* Ca₃CoScO₆ in R-3c, at 300 K: r²SCAN+U lattice thermal conductivity (a) 6.6 W/(m K), lattice thermal conductivity (b) 6.6 W/(m K), lattice thermal conductivity (c) 14 W/(m K)
* Sb₄Se₃S₃ in Pmc2₁: r²SCAN+rVV10 formation energy -0.30 eV per atom